Simulation summary

B3 (zinc blende) Al0.75Sc0.25N with 2.08% of the anion sites substituted by As, zero pressure, one Al36Sc12N47As SQS | r2SCAN+rVV10 | effective coordination number of As: 4.0 | mean bond length of As: 2.311 Å
B3 (zinc blende) Al0.75Sc0.25N with 4.17% of the anion sites substituted by As, zero pressure, one Al36Sc12N46As2 SQS | r2SCAN+rVV10 | effective coordination number of As: 4.0 | mean bond length of As: 2.316 Å